DFT results

| crystal | symmetry | system | functional | average outward movement of the atoms coordinating the defect site [Å] | displacement d_max of the most displaced host atom [Å] |
|---|---|---|---|---|---|
| Sr2OsH6 | Fm-3m | neutral Sr vacancy, 72-atom cell | DFT (r2SCAN) | 0.109 | 0.127 |
| trigonal Sc-Hf-Al compound Sc₃HfAl₈ | P3m1, #156 | v_Sc⁰ center (next to 12 Al, 1 Hf and 3 Sc), supercell of 36 atoms | DFT (r2SCAN) | -0.002 | 0.129 |
| tetragonal Ba-In-Ga compound BaIn₄Ga₃ | P4/mmm, #123 | v_Ga⁰ center (8-fold site), supercell of 32 atoms | DFT (r2SCAN) | -0.164 | 0.168 |
| orthorhombic WSeTe | Pmmn, #59 | v_Te⁰ center, supercell of 24 atoms | r2SCAN+rVV10 | -0.131 | 0.161 |
| tetragonal SrRhGeSi₂ | I4mm, #107 | v_Sr⁰ center, supercell of 25 atoms | DFT (r2SCAN) | -0.083 | 0.180 |
| Ga5P4Sb | Cm | neutral Sb-on-Ga antisite (site 4 of 5), 30-atom cell | DFT (r2SCAN) | 0.230 | 0.369 |
| cubic Ta-Mo compound Ta₃Mo₅ | Im3̄m, #229 | Ta_Mo⁰ center (next to 8 Mo), supercell of 32 atoms | DFT (r2SCAN) | 0.025 | 0.025 |
| Mg3InAlN4 | Cc | neutral N vacancy (next to 1 Al, 1 In and 4 Mg), 36-atom cell | DFT (r2SCAN) | 0.089 | 1.034 |
| orthorhombic hafnium iron boride (HfFeB₄) | Cmmm, #65 | v_B⁰ center (site 3 of 3), supercell of 24 atoms | DFT (r2SCAN) | -0.037 | 0.126 |
| NaLaTi2O6 | R3 | neutral Ti-on-Na antisite, 40-atom cell | DFT (r2SCAN) | -0.069 | 0.350 |
| trigonal HfZrSSe₃ | P3m1, #156 | v_S⁰ center (next to 3 Zr), supercell of 48 atoms | r2SCAN+D3(BJ) | 0.075 | 0.076 |
| orthorhombic In₃Ga₃PSb₅ | Pmm2, #25 | P_Sb⁰ center (site 1 of 3), supercell of 24 atoms | DFT (r2SCAN) | -0.205 | 0.221 |
| cubic Sr-Ca-Pt compound SrCaPt | F4̄3m, #216 | v_Ca⁰ center, supercell of 48 atoms | DFT (r2SCAN) | 0.379 | 0.379 |
| triclinic ordered Ge₁.₅Si₅.₅C | P1, #1 | v_Si⁰ center (site 9 of 11), supercell of 32 atoms | DFT (r2SCAN) | -0.480 | 1.629 |
| HfZrSn2S8 | I-4m2 | neutral Sn vacancy (site 1 of 2), 24-atom cell | hybrid DFT (HSE06) | 0.110 | 0.373 |
| rhombohedral barium copper sulfide (BaCu₃S₃) | R3̄, #148 | S_Cu⁰ center, supercell of 28 atoms | DFT (r2SCAN) | 0.199 | 0.312 |
| monoclinic Ca-Ni-Au compound CaNi₄Au₈ | C2/m, #12 | Ca_Ni⁰ center, supercell of 26 atoms | DFT (r2SCAN) | 0.113 | 0.149 |
| FrAsH | C2/m | neutral Fr vacancy, 36-atom cell | DFT (r2SCAN) | -0.118 | 0.603 |
| monoclinic Sr-Au-Ag compound Sr₂Au₃Ag | Cm, #8 | v_Ag⁰ center, supercell of 24 atoms | DFT (r2SCAN) | -0.033 | 0.202 |
| hexagonal Y-Ni-Pb compound Y₅NiPb₃ | P6₃/mcm, #193 | v_Pb⁰ center, supercell of 36 atoms | DFT (r2SCAN) | -0.036 | 0.271 |
| monoclinic Sc₆SiAs₂Se₃ | C2/m, #12 | v_As⁰ center, supercell of 36 atoms | DFT (r2SCAN) | 0.072 | 0.086 |
| Cd3HgSe2Te2 | Pm | neutral Hg-on-Cd antisite (site 3 of 3), 32-atom cell | DFT (r2SCAN) | 0.012 | 0.025 |
| trigonal tantalum niobium tungsten carbide (Ta₃Nb₃W₂C₄) | P3m1, #156 | v_Ta⁰ center (site 2 of 3), supercell of 48 atoms | DFT (r2SCAN) | 0.003 | 0.099 |
| BaMgAuAg | R3m | neutral Mg-on-Au antisite, 32-atom cell | DFT (r2SCAN) | 0.049 | 0.127 |